Calculated properties

r2SCAN run on thulium-doped Hf₀.₅Zr₀.₅O₂, antipolar orthorhombic phase (Pbca), 12.5% of cation sites doped, 3.12% of oxygen sites vacant as compensation, zero pressure, one Hf₁₄Zr₁₄Tm₄O₆₂ SQS (remark: not checked against measurements) finished: smallest pseudocubic lattice constant = 5.069 Å, intermediate pseudocubic lattice parameter = 5.133 Å, length of the longest pseudocubic cell edge = 5.263 Å